Calculated properties

Calculations on a Zn atom (bonded to 4 O; 2.64 Å from the defect) at interstitial H (charge -1; as H on metal; nearest metals In at 1.8 Å, In at 1.9 Å, Zn at 2.6 Å, Ga at 2.8 Å and In at 3.4 Å) in reduced-density amorphous InGaZnO4 (ρ = 5.24 g cm⁻³) with r2SCAN meta-GGA (remark: not checked against measurements; a learned potential made the glass; usually not the lowest form at this charge; includes a lasting rearrangement of the glass; without the cell's charged background, about 0.2 eV higher per unit of positive charge; with the core hole its sign may differ) yield an initial-state contribution to the Zn 1s binding energy shift from the average over Zn atoms in the defect-free film of -0.06 eV and an initial-state Zn 1s core-level binding energy shift relative to the same atom in the defect-free structure of 0.09 eV.